We ran transition-state theory on r2SCAN+rVV10 on the reaction N-H* + SiMe3(NMe2) → N-SiMe3* + HNMe2 (SiMe3(NMe2) = (dimethylamino)trimethylsilane) on NH$_2$-functionalized α-cristobalite SiO$_2$(101) (4.9 groups nm⁻²) (10 Pa gas pressure, 1.63 nm² cell) (remark: this method missed its lab check on sticking probabilities; the slab has a lower form; the surface is metastable, as it has a lower form) and found that its Arrhenius activation energy of the reaction from the adsorbed state at 250 °C is 1.30 eV, its log10(ν / s⁻¹) of the reaction out of the adsorbed state at 250 °C is 10.5, its log10 k$_{fwd}$ (k$_{fwd}$ in s⁻¹, adsorbed reactant) at 250 °C is -2.0, its log10 of the rate constant of the reverse reaction in s⁻¹ at 250 °C is -3.7 and its log10 of the reaction probability per impingement at T = 250 °C is -13.9.
We ran transition-state theory on rev-vdW-DF2//r2SCAN+rVV10 on the reaction MoCp2H2 → C10H11Mo* + H* (by C-H scission; MoCp2H2 = bis(cyclopentadienyl)dihydridomolybdenum) at a full inhibitor layer of (dimethylamino)trimethylsilane (bound by SiMe3(NMe2) → SiC5H14N* + ½ H2; 2.0 per nm²) on Mo(110) (clean surface) (10 Pa gas pressure, 1.54 nm² cell) (remark: not checked against measurements; from a constrained structure, not a true saddle; the inhibitors move aside, over an unknown barrier; the top may be a constrained point on the way into the layer; with estimated vibrations) and found that its Arrhenius activation energy of the reaction from the adsorbed state at 250 °C is 0.70 eV, its log10 k$_{fwd}$ (k$_{fwd}$ in s⁻¹, adsorbed reactant) at 250 °C is 5.3, its log10 of the rate constant of the reverse reaction in s⁻¹ at 250 °C is -9.0 and its log10 of the reaction probability per impingement at T = 250 °C is -7.3.